Computed values

compound & space group & case & method & remark & result \\
\hline
amorphous InGaZnO_x (In/Ga/Zn molar ratio 2/3/1) & - & O atom (bonded to 2 In and 2 Ga; to 1 In and 2 Ga without the defect; 2.95 Å from the defect) at an O vacancy holding one H (charge -1; as H on metal; the missing O was bonded to 3 In; nearest metals In at 1.8 Å, In at 2.3 Å, In at 2.5 Å, Zn at 2.9 Å and Ga at 3.0 Å) & DFT-r2SCAN & not checked against measurements; a learned potential made the glass; metals trap two of the electrons, and in HSE06 such forms are almost never as stable as charge +1; without the cell's charged background, about 0.2 eV higher per unit of positive charge; with the core hole its sign may differ & initial-state contribution to the O 1s binding energy shift from the average over O atoms in the defect-free film -0.18 eV; initial-state chemical shift of the O 1s XPS binding energy from the same atom's defect-free value 0.26 eV \\
o-HfO2 & Pca21, No. 29 & Ti substitutional on Hf next to interstitial H (Ti_Hf–H_i), charge +2, spin 1/2, about C1 symmetry, nucleus: Ti with 7 O at 1.89 to 2.43 Å and 1 H at 2.33 Å, part of the defect, 2.07 Å from the atom with the most spin & DFT-HSE06 & not checked against measurements; the electron may be partly the host's own & e²qQ/h of ⁴⁷Ti 39.4 MHz; electric field gradient asymmetry parameter 0.28 \\
InGaZnO4 & P2/m & Sn on Ga's site next to a vacancy of In, with its cations ordered, on the In site with 6 O neighbours at a mean 2.19 Å, net spin 1 μB at charge -1 and 0 μB at charge -2 & HSE06 + one-dimensional multiphonon theory & the same atoms are lower as another defect; from an extrapolated curve; near or past the s-wave limit, so it only shows fast capture; such values missed their lab check badly, and real capture can be far faster & direct non-radiative multiphonon capture cross-section for holes at 300 K, defect initially in charge state -2 1.8e-13 cm²; direct non-radiative multiphonon capture cross-section for holes at 150 K, defect initially in charge state -2 3.6e-13 cm²; direct non-radiative multiphonon capture cross-section for holes at 450 K, defect initially in charge state -2 1.2e-13 cm²; direct multiphonon rate coefficient for hole capture at T = 300 K into the defect with initial charge q = -2 1.5e-06 cm³/s; activation energy of the hole capture cross section near 300 K for charge state -2 -0.03 eV \\
gas-phase protolysis MgCp2 + HCl → MgCpCl + CpH & - & - & ωB97M-V//ωB97X-D3(BJ) & - & Eckart tunnelling correction κ for the highest-energy TS at 100 °C 1; Eckart tunnelling correction κ for the highest-energy TS at 200 °C 1; Eckart tunnelling correction κ for the highest-energy TS at 300 °C 1; Eckart tunnelling correction κ for the highest-energy TS at 400 °C 1 \\
In2O3(111) (bixbyite, hydroxylated, bridging OH: 3.4 nm⁻²) & - & C atom (in C3H9Si; bonded to 3 H and Si; one of 3 alike) of the adsorbed product of the step O-H* + SiMe3(NMe2) → O-SiMe3* + HNMe2, coverage 0.56 × 10¹⁴ cm⁻² & r2SCAN ΔSCF on r2SCAN+rVV10 geometries & not checked against measurements; the product may have lower forms & C 1s BE shift (initial-state only, vs. C bound to 3 H and Si in TMSDMA gas) -0.02 eV \\
amorphous In-Ga-O with In:Ga = 1:2 & - & O atom (bonded to 2 In and 2 Ga; 3.92 Å from the defect) at interstitial H (charge -1; as a hydroxyl; nearest metals Ga at 2.4 Å, In at 2.8 Å, Ga at 2.9 Å, Ga at 3.1 Å and Ga at 3.4 Å) & HSE06 on r2SCAN geometries & such values missed their lab check; a learned potential made the glass; metals trap two of the electrons, and in HSE06 such forms are almost never as stable as charge +1 & nuclear quadrupole coupling constant C_Q of ¹⁷O 1.85 MHz \\
amorphous Ga-Zn-O with Ga:Zn = 5:1 & - & Zn atom (neighbours O at 1.89, 1.96, 2.00 and 2.08 Å; nearest metal Ga at 2.83 Å), quenched sample no. 8, free of defects & HSE06 ΔSCF on r2SCAN geometries & not checked against measurements; a learned potential made the glass & ΔBE(Zn 2p) relative to the Zn mean in the defect-free film 0.35 eV \\
alpha-Al2O3 & - & F substitutional on O next to a Ga substitutional on Al (F_O–Ga_Al), charge 0, spin 1/2, about C1 symmetry, nucleus: Ga with 5 O at 1.93 to 2.25 Å, part of the defect and with the most spin & DD-PBE0 on HSE06 geometries & this charge is never the stable one; the isotropic part lacks core polarization & A_iso(⁶⁹Ga) 7582 MHz; anisotropic part (A∥ − a_iso)/2 of the ⁶⁹Ga hyperfine interaction 56.8 MHz \\
bare InP(110) & - & Cl atom (bonded to Mo; Cl-Mo 2.42 Å) of intact adsorbed MoO2Cl2, coverage 0.68 per nm² & PBEsol ΔSCF on r2SCAN+rVV10 geometries & not checked against measurements; less sure, as electrons probably drifted into a level that the hole pulls down & chemical shift ΔE_b of the chlorine 2p3/2 binding energy relative to chlorine bonded to molybdenum in MoO2Cl2 vapour -3.46 eV \\
α-cristobalite SiO2(101) with 2.4 OSiMe3 and 2.4 OH per nm² & - & band of the umbrella of CH3 bonded to Si (5 modes per cell) at the reacting site after the step O-H* + SiMe3(NMe2) → O-SiMe3* + HNMe2, 1.6 nm² cell & r2SCAN+rVV10 & not checked against measurements; one of several forms of this termination; the product may have lower forms & integrated IR absorption intensity per cell, polarised along the surface normal 22 km/mol \\
regular O atom near the interface of SiO2 on Si0.75Ge0.25(001) strained to Si & - & 0.2 Å into the Si0.75Ge0.25 from interface 2, total charge +1, reaction: H in a bond of the channel → H on the interface's O & DFT-HSE06 & one path at one site in one model; not checked against measurements & reaction energy ΔE_r (E_FS − E_IS) -0.06 eV \\
MgO & Fm-3m & B on Mg's site next to N on O's site, charge +1, spin 1/2, about Cs symmetry, nucleus: Mg with 5 O at 2.04 to 2.13 Å and 1 N at 2.25 Å, 2.25 Å from the atom with the most spin, mean of 2 alike & DFT-HSE06 & this charge is never the stable one & C_Q(²⁵Mg) 4.28 MHz; electric field gradient asymmetry parameter 0.74; net unpaired spin inside the atomic Voronoi polyhedron 0.008 electrons; local s-channel spin population (PAW-sphere projection) -0.001 electrons; p contribution to the site's PAW-sphere spin magnetisation 0.001 electrons; d-orbital spin population in the atom's PAW sphere 0.001 electrons \\
HfO4Zr & Pc, No. 7 & F substitutional on O next to a Si substitutional on Hf (F_O–Si_Hf), polar orthorhombic phase, Hf and Zr in alternate (001) planes, charge +1, at a 3-fold site of O, C1 symmetry, local vibrational mode: the highest of 3 & RPBE at r2SCAN's lattice & its lab check passed, but had no case like this & wave number within the harmonic approximation 968 cm^-1 \\
amorphous Ga-Zn-O with Ga:Zn = 1:1 & - & Zn atom (bonded to 4 O; 1.84 Å from the defect) at an O vacancy (charge +2; the missing O was bonded to 4 Zn; nearest metals Zn at 1.8 Å, Zn at 2.1 Å, Zn at 2.4 Å, Zn at 2.5 Å and Ga at 3.0 Å) & LAK on r2SCAN geometries & such values missed their lab check; a learned potential made the glass & QCC C_Q for Zn-67 24.3 MHz \\
α-AlF3(01-12) at its sixfold site & - & reaction Al* + 3 F* + Sn(acac)2(g) → Al vacancy + AlF2(acac)(g) + SnF(acac)(g) at a top Al atom (originally bonded to 6 F), 1.92 nm² cell & ωB97M-V//r2SCAN+rVV10 & r2SCAN+rVV10 missed its lab check on which materials etch & overall reaction energy per atom removed 4.16 eV \\
Si & - & substitutional Bi impurity next to interstitial Si (Bi_Si–Si_i), charge 0, spin 1/2, about Cs symmetry, nucleus: Si with 4 Si at 2.33 to 2.41 Å, 3.22 Å from the atom with the most spin, mean of 2 alike & r2SCAN on HSE06 geometries & the isotropic part lacks core polarization & Si-29 contact hyperfine constant -21.5 MHz; anisotropic ²⁹Si hyperfine constant b (A∥ = a + 2b) -0.89 MHz \\
GaN & - & B substitutional on Ga next to a Mg substitutional on Ga (B_Ga–Mg_Ga), charge 0, spin 1/2, about C1 symmetry, nucleus: N with 3 Ga at 1.93 to 1.94 Å, with the most spin & DFT-HSE06 & - & p contribution to the site's PAW-sphere spin magnetisation 0.532 electrons \\
Co-doped layered hexagonal ZnO (16.7% of cation sites, layers held flat) & - & 0 GPa, Zn40Co8O48 quasirandom supercell, single configuration & r2SCAN+rVV10 & - & unit-cell volume per cation site 22.37 Å^3; c/a lattice parameter ratio 1.296; total spin moment of the supercell, FM-initialized 24 Bohr magnetons \\
Si–Ge oxidation by HO2⁻(aq) in SiGe modeled as the Si(GeH3)(OH)F-GeH3 cluster & - & microsolvated by 3 additional H2O, c(etchant) = 1 mol/L, oxidation in multiple steps & ωB97M-V/C-PCM//B3LYP-D4 & this method missed its lab check & product-complex free energy at 25 °C, referenced to the free reactants -490.1 kJ mol⁻¹ \\
2H-WS2:Sb (P63/mmc, 6.25% S-site substitution, [Sb] = 2.3×10²¹ cm⁻³) & - & layered bulk crystal, periodic neutral dopants, pristine r2SCAN+rVV10 cell, no SOC & TASK on r2SCAN+rVV10 geometries & not checked against measurements; its carriers are neither clearly free nor bound & doping-induced shift of the lowest level of the split conduction band edge (minority spin) -0.020 eV; weight of the conduction band minimum (CBM) state in its lowest split level, minority spin 50 %; change in energy with doping of the next-to-lowest level split from the bottom of the conduction band, for minority spin 0.027 eV; spectral weight of the second-lowest CBM-derived level (minority spin) 22 %; doping-induced shift of the third-lowest level into which the conduction band edge splits, minority spin 0.089 eV; share of spectral weight in the third-lowest sublevel of the split CBM, minority spin 18 % \\
polar orthorhombic (Pca21) Hf0.25Zr0.75O2 with Ba on 6.25% of the cation sites and compensating vacancies on 3.12% of the O sites & - & 0 GPa, one Zr23Hf7Ba2O62 quasirandom supercell, lowest of the unconstrained ferroelectric switching paths found, 32 formula units & DFT-r2SCAN & not checked against measurements & energy barrier for polarization reversal 27.4 meV per formula unit \\
F-terminated wurtzite ZnO(10-10) with 11.9 F/nm² & - & top Zn atom (originally bonded to 4 F and 1 O) carrying 2 acnac (the surface has 2 F fewer; acnac = 4-iminopent-2-en-2-olate), 1.34 nm² slab cell & r2SCAN+rVV10 & the surface is metastable, as it has a lower form & Bader charge on Zn 1.29 e; Q_Bader(ligands, total) -0.96 e; distance the Zn atom is displaced outwards 1.07 Å; shortest bond distance from the Zn atom to the surface 2.00 Å; number of surface bonds retained by the Zn atom 1 \\
monoclinic ZrO2 & P21/c & N on O's site next to Ti on Zr's site, charge +2, spin 1/2, on the O site with 3 Zr at a mean 2.09 Å, about C1 symmetry, nucleus: Zr with 6 O at 2.05 to 2.27 Å and 1 N at 2.37 Å, 2.37 Å from the atom with the most spin & DD-PBE0 on HSE06 geometries & hardly checked against measurements for such a metal; the isotropic part is numerically unsure by about 3 MHz; the isotropic part lacks core polarization & ⁹¹Zr isotropic hyperfine coupling constant 6.09 MHz \\
COOH on Rh(211) with 2.8 preadsorbed CH2CHCH2 per nm² & - & slab cell with a surface area of 1.07 nm² & rev-vdW-DF2 & - & closest O(ads)–Rh(surf) contact 2.25 Å; closest C(ads)–Rh(surf) contact 1.96 Å; maximum O-C bond length within the adsorbate 1.35 Å; length of the O–H bond in the adsorbed state 0.98 Å \\
breaking of the Si-Ge bond in a cluster model of SiGe, Si(GeH3)(OH)2-GeH3, on reaction with F⁻ in the aqueous phase & - & plus 2 explicit H2O, etchant conc. 1 M, proceeding associatively & LC-ωPBE-D3(BJ)/SMD//B3LYP-D4 & this method missed its lab check & G_rel of the reactant complex (RC) at 25 °C, with the infinitely separated reactants set to zero 3.9 kJ mol⁻¹; ΔG of TS1 for Si-F bond formation at 25 °C with respect to the separate reactants 30.9 kJ mol⁻¹; free-energy difference at 25 °C (first intermediate, an adduct, minus separated reactants) 20.8 kJ mol⁻¹; ΔG(isolated reactants → transition state 2) for cleavage of the Si–Ge bond at 25 °C 34.5 kJ mol⁻¹; ΔG(separated reactants → Int2) at 25 °C, with the bond cleaved and a new substituent on the central atom 17.9 kJ mol⁻¹; Gibbs free energy of TS3 (H transfer) relative to the separated reactants at 25 °C 20.6 kJ mol⁻¹ \\
amorphous Ga-Zn-O with Ga:Zn = 1:2 & - & Ga atom (neighbours O at 1.82, 1.88 and 1.89 Å; H at 1.57 Å; nearest metal Zn at 3.15 Å; 1.57 Å from the defect) at interstitial H (charge -1; as H on metal; nearest metals Ga at 1.6 Å, Zn at 2.9 Å, Zn at 3.1 Å, Ga at 3.2 Å and Zn at 3.4 Å) & LAK ΔSCF on r2SCAN geometries & not checked against measurements; a learned potential made the glass; usually not the lowest form at this charge; without the cell's charged background, about 0.2 eV higher per unit of positive charge & ΔBE(Ga 2p) relative to the Ga mean in the defect-free film -0.51 eV \\
oxygen vacancy near the a-ZrO2/a-Al2O3 interface & - & 5.4 Å into the amorphous ZrO2 from interface 1, total charge +2, reaction: H in the O vacancy + H on a nearby anion → the vacancy + H2 & HSE06 + transition-state theory with a kT/h prefactor & one path at one site in one model; not checked against measurements & lg(k_f/s⁻¹), ZPE-corrected, at 125 °C 7.9; lg(k_f/s⁻¹), ZPE-corrected, at 400 °C 10.2; log10 of the ZPE-corrected reverse rate constant in s⁻¹ at 125 °C 7.1; log10 of the ZPE-corrected reverse rate constant in s⁻¹ at 400 °C 9.7 \\
polar o-phase (Pca21) HfO2(001) with RuAl(110) top and bottom contacts shorted together & - & 8 cation planes thick, CsCl-type RuAl strained to fit the film, abrupt single-domain model, polarization counted from cubic fluorite, polarized from bottom to top, with one O moved from the film's outermost layer into the electrode at the top interface, one per 79 Å², neutral cell & r2SCAN+rVV10 & not checked against measurements & relaxed vacancy–Ru nearest-neighbor distance 2.38 Å; relaxed vacancy–O nearest-neighbor distance 1.90 Å; relaxed vacancy–Hf nearest-neighbor distance 1.62 Å; distance from the moved O to the nearest Ru after relaxation 2.06 Å; distance from the moved O to the nearest Al after relaxation 1.85 Å \\
B2Zr & P6/mmm, No. 191 & vacancy-assisted La migration, substitutional on the Zr site, paired with a Zr vacancy, chemical potentials limited by the elemental phases or spontaneous vacancy formation, competing compounds neglected & optB86b-vdW on r2SCAN geometries & the same calculation in r2SCAN missed its lab check; may not be converged with the cell's size; diffusion in real samples may be far faster & Q with thermal equilibrium vacancies (Zr-rich limit) 11.15 eV; Q with thermal equilibrium vacancies (B-rich limit) 7.99 eV \\
reaction TaH3Cp2* → TaH3(Cp)* + (Cp)* on N-terminated ε-TaN(10-11) & - & - & harmonic transition-state theory on r2SCAN+rVV10//rev-vdW-DF2 & the same calculation in rev-vdW-DF2 missed its lab check on barriers; it probably has a faster way to split & log₁₀(k_−1/s⁻¹), reverse step, per site with θ = 1 for each reacting adsorbate, T = 300 °C -9.9; log10 of the reactive sticking coefficient at 300 °C 0.0 \\
aqueous conversion of [Pb(H3SiO4)2(H2O)2] (distorted seesaw, singlet, ligand bound by 2 O, protonated at O ×6) to [Pb(H3SiO4)2(H2O)] (trigonal pyramidal, singlet, ligand bound by 2 O, protonated at O ×6) & - & balanced by liquid water; ligand, in any protonation state: silicate & ωB97M-V/SMD//B3LYP-D4 with no outer waters & not checked against measurements & change in standard Gibbs free energy at 25 °C -13.2 kJ mol⁻¹ \\
the reaction Ir(CO)* → Ir* + CO* on Ir(100) & - & - & rev-vdW-DF2 & this method puts whole depositions too far uphill & Δ_rE for separately adsorbed species -0.05 eV \\